Calculations on *Si3H8 + *Cl → *SiH3SiH2SiH2 + *HCl over Si-terminated TiSi(210) (cell axes b < c < a) with harmonic transition-state theory on optB88-vdW//rev-vdW-DF2 (remark: the same calculation in rev-vdW-DF2 missed its lab check on barriers; an adsorbate has partly split; a lower path, on which other bonds change too, may exist) yield a log10 of the forward rate coefficient in s⁻¹ per surface site at 200 °C, for unit coverages of the reactants of -3.9, a log10 of the forward rate coefficient in s⁻¹ per surface site at 300 °C, for unit coverages of the reactants of -0.9, a log10 of the forward rate coefficient in s⁻¹ per surface site at 400 °C, for unit coverages of the reactants of 1.2 and a 300 °C reverse rate constant per site at unit coverages, log10(k/s⁻¹) of 7.9.